Calculated properties

[r2SCAN meta-GGA] SrZnOTe [P6₃mc, no. 186], (101̄0) in-plane biaxial strain of -1.5%: E(ε) − E(0) = 3.077 meV/atom, average in-plane normal stress (+ tensile, − compressive) = -1.429 GPa
[MACE-MPA-0 (machine-learned potential)] Nb₄B₂SnTe [P6̄m2, no. 187], uniaxially strained by +1.2% along [112̄0]: E(ε) − E(0) = 1.288 meV/atom, axial stress under uniaxial loading (tensile positive) = 2.074 GPa
[r2SCAN meta-GGA] double perovskite Ba₂ZnWO₆, (110) in-plane biaxial strain of +2.4%: E(ε) − E(0) = 12.19 meV/atom, average in-plane normal stress (+ tensile, − compressive) = 5.838 GPa
[r2SCAN meta-GGA] CoIr₃Sb₄Te₄ [R3, no. 146], biaxially strained by +2.4% in the (0001) plane, cell otherwise fixed: E(ε) − E(0) = 21.50 meV/atom, average in-plane normal stress (+ tensile, − compressive) = 6.136 GPa
[PET-MAD-S 1.6+D3(BJ) (machine-learned potential)] SrCu₂Te₂ [I4/mmm, no. 139], uniaxially strained by -2.4% along [100]: E(ε) − E(0) = 4.461 meV/atom, axial stress under uniaxial loading (tensile positive) = -2.522 GPa
[r²SCAN50] TaAs [I41md], +1.5% shear strain between [001] and [110]: E(ε) − E(0) = -5.877 meV/atom, shear stress component = 0.352 GPa
[DFT (PBEsol)] ordered Cs₀.₅Rb₀.₅Te [Pmc2₁, no. 26], (001) in-plane biaxial strain of -1%: E(ε) − E(0) = 0.595 meV/atom, average in-plane normal stress (+ tensile, − compressive) = -0.238 GPa
[r²SCAN+D3(BJ)] YFI2 [P63/mmc], -3% biaxial strain in the (11-20) plane: E(ε) − E(0) = 9.667 meV/atom, average in-plane normal stress (+ tensile, − compressive) = -1.978 GPa
[MS-B86bl] ordered Ga₀.₇₅Al₀.₂₅P₀.₂₅As₀.₇₅ [Amm2, no. 38], (001) in-plane biaxial strain of +0.75%: E(ε) − E(0) = 1.145 meV/atom, average in-plane normal stress (+ tensile, − compressive) = 0.975 GPa
[rigid-ion Morse (force field)] rock-salt CaO [Fm-3m], +1.6% biaxial strain in the (111) plane: E(ε) − E(0) = 3.803 meV/atom, average in-plane normal stress (+ tensile, − compressive) = 2.748 GPa
[r²SCAN+rVV10] GeSb₂Te₄ [R3m, no. 160], sheared by +2.25% between the [11̄00] and [0001] axes: E(ε) − E(0) = 0.726 meV/atom, shear stress component = 0.346 GPa
[DFT (PBEsol)] Li₂TlGaTe₄ [I4̄, no. 82], uniaxially strained by -1% along [001]: E(ε) − E(0) = 0.183 meV/atom, axial stress under uniaxial loading (tensile positive) = -0.184 GPa